compound, system, functional, remark, mean length of the bonds involved in the stretch [Å], Cartesian IFC between the bonded atoms in the bond direction [eV/Å²]
α-cristobalite SiO2(101) with 4.9 single silanols per nm², "band of the C-C stretch of CH3 bonded to C (one mode per cell) at the reacting site after the step O-MoCl4* + BEt3 → O-MoEtCl3* + BEt2Cl (earlier: MoCl5 binds at O-H and loses Cl as HCl), 1.6 nm² cell", r2SCAN+rVV10, the product may have lower forms, 1.524, 16.9